Calculated properties

[r2SCAN meta-GGA] Re₂RuAl₂ (I4/mmm): V/N = 13.9 Å³ per atom
[r2SCAN+rVV10] Tl₃SbTeSe₂ (P2₁2₁2₁): V/N = 31.6 Å³ per atom
[r2SCAN meta-GGA] Co₂(OH)₃Br (R3̄m): V/N = 11.3 Å³ per atom
[r2SCAN meta-GGA] Rb₂Ba₄S₅ (P3̄m1), non-spin-polarized: V/N = 34.2 Å³ per atom
[r2SCAN+rVV10] LaOsSi (P4/nmm): V/N = 21.4 Å³ per atom
[r2SCAN meta-GGA] Li₅CuS₃ (Cccm): V/N = 14.9 Å³ per atom
[r2SCANh] Pb₂YF₇ (I4): V/N = 14.4 Å³ per atom
[HSE06 hybrid DFT] Be₃H₄F₂ (C2): V/N = 11.3 Å³ per atom
[r2SCAN meta-GGA] SrIrGa (Imma): V/N = 19.8 Å³ per atom
[r2SCAN+rVV10] KAcSn₂O₆ (P4/mmm): V/N = 13.6 Å³ per atom
[r2SCAN meta-GGA] LiRaIr (P6₃/mmc): V/N = 24.7 Å³ per atom
[r2SCAN meta-GGA] CsLuCd₃Te₅ (R3m): V/N = 36.7 Å³ per atom